Computed values

PBEsol gives As7B3Ga3In in R3m, no. 160 a heat of formation of 0.07 eV atom⁻¹.
PBEsol predicts that LaMnSb2 in P4/nmm, no. 129 has a heat of formation of -0.61 eV atom⁻¹.